DFT results

We ran r²SCAN on RuO2 (space group Pa-3) and found that its integrated solar absorptance A_sol of an optically flat surface is 49 % and its T_vis (daylight, 200 nm thick film) is 0.0 %.